DFT results

With DFT-HSE06, we obtain for InGaAlTe₄ (No. 113) (P-4 order with 33% unlike pairs) (remark: doubtful: it includes the strain energy of another functional's geometry) an energy relative to the ordered I4̄ structure of 7.803 meV atom⁻¹.
With DFT-HSE06, we obtain for CuAgGa₂Se₄ (No. 42) (remark: doubtful: it includes the strain energy of another functional's geometry) an energy relative to the ordered I4̄ structure of 22.54 meV atom⁻¹.
With DFT-PBEsol, we obtain for ordered Mg₀.₅Cd₀.₅SiAs₂ (No. 42) an energy relative to the ordered I4̄ structure of 86.58 meV atom⁻¹.
Calculations on BeHgPbSe₄ (No. 40) with DFT (LDA) (remark: doubtful: it includes the strain energy of another functional's geometry) yield an energy relative to the ordered I4̄ structure of 34.40 meV atom⁻¹.
With sX-LDA, we obtain for LiAgIn₂Se₄ (No. 42) (remark: doubtful: it includes the strain energy of another functional's geometry) an energy relative to the ordered I4̄ structure of 8.249 meV atom⁻¹.
Calculations on CsRb2ReO4 (I-42m) with SevenNet-0 (machine-learned potential) yield an energy relative to the ordered I4̄ structure of -15.86 meV atom⁻¹.
Calculations on ZnGa₂Po₄ (No. 42) with PBEsol+D3 (remark: doubtful: it includes the strain energy of another functional's geometry) yield an energy relative to the ordered I4̄ structure of 7.630 meV atom⁻¹.
Calculations on BeZnSnGeP₄ (No. 40) with DFT-HSE06 yield an energy relative to the ordered I4̄ structure of 31.42 meV atom⁻¹.
Calculations on ordered ZnSe₀.₂₅S₀.₂₅Te₀.₅ (No. 42) with DFT-r2SCAN yield an energy relative to the ordered I4̄ structure of 17.13 meV atom⁻¹.
Calculations on ordered HgSn₀.₅Si₀.₅P₂ (No. 40) with DFT-PBEsol yield an energy relative to the ordered I4̄ structure of 35.45 meV atom⁻¹.
Calculations on Cu2SnSiP4 (Ama2) with DFT-r2SCAN yield an energy relative to the ordered I4̄ structure of 9.786 meV atom⁻¹.
Calculations on CaMgPb₂P₄ (No. 40) with AM05 (remark: doubtful: it includes the strain energy of another functional's geometry) yield an energy relative to the ordered I4̄ structure of 49.51 meV atom⁻¹.
Calculations on CuHg₂GaSe₄ (No. 42) with DFT-HSE06 (remark: doubtful: it includes the strain energy of another functional's geometry) yield an energy relative to the ordered I4̄ structure of 10.70 meV atom⁻¹.
Calculations on NaAgIn₂Se₄ (No. 40) with DFT-HSE06 (remark: doubtful: it includes the strain energy of another functional's geometry) yield an energy relative to the ordered I4̄ structure of 74.62 meV atom⁻¹.
Calculations on ordered Cd₀.₂₅Hg₀.₂₅Zn₀.₅S (No. 42) with PBE0-1/3 (remark: doubtful: it includes the strain energy of another functional's geometry) yield an energy relative to the ordered I4̄ structure of 10.11 meV atom⁻¹.
With TM, we obtain for ordered Sn₀.₂₅Ge₀.₅Si₀.₂₅C (No. 40) (remark: doubtful: it includes the strain energy of another functional's geometry) an energy relative to the ordered I4̄ structure of 28.24 meV atom⁻¹.
With DFT-r2SCAN, we obtain for Ag₂InAsS₄ (No. 39) (remark: doubtful: the cells may differ in a second way, such as a distortion that only some of them made, so their differences needn't come from the stated change) an energy relative to the ordered I4̄ structure of -50.60 meV atom⁻¹.
Calculations on ordered HgGe₀.₅Si₀.₅As₂ (No. 42) with PET-OMAD-S (machine-learned potential) yield an energy relative to the ordered I4̄ structure of 57.69 meV atom⁻¹.
With HSE12s, we obtain for Li₂BeSiTe₄ (No. 1) (remark: doubtful: it includes the strain energy of another functional's geometry) an energy relative to the ordered I4̄ structure of 116.9 meV atom⁻¹.
Calculations on BeCu₂SnSe₄ (No. 40) with DFT-HSE06 (remark: doubtful: it includes the strain energy of another functional's geometry) yield an energy relative to the ordered I4̄ structure of 100.5 meV atom⁻¹.
Calculations on CuAgAl₂Te₄ (No. 40) with DFT-r2SCAN yield an energy relative to the ordered I4̄ structure of 65.53 meV atom⁻¹.
Calculations on MgAg2SnTe4 (Ama2) with DFT-HSE06 yield an energy relative to the ordered I4̄ structure of 7.538 meV atom⁻¹.
With DFT-HSE06, we obtain for ordered Hg₀.₅Mg₀.₂₅Zn₀.₂₅Se (No. 42) an energy relative to the ordered I4̄ structure of 2.782 meV atom⁻¹.
With AM05, we obtain for AgLiIn₂Te₄ (No. 1) (remark: doubtful: it includes the strain energy of another functional's geometry) an energy relative to the ordered I4̄ structure of 32.40 meV atom⁻¹.